| Compound | Space group | Functional | Cell volume per atom [A^3/atom] |
|---|---|---|---|
| In2GaAlAs3N | Pm | LDA | 21.3 |